CoSi (P2₁3), free-standing 0.76 nm thick (111) film, 12 atomic layers, unlike faces with the top one Co-terminated and cut 0.71 Å above the next Si layer, with 3 F atoms/nm² adsorbed in an ordered layer on the top face
functional: r2SCAN meta-GGA
remark: not checked against measurements; magnetic here, unlike the bulk, perhaps spuriously
E_ads per F atom (vs. ½ F₂, negative = exothermic, ZPE excluded): -3.93 eV